AsSe₄V, isolated sheet
functional: SevenNet-0 (machine-learned potential)
mean 2D Young's modulus: 14.26 N/m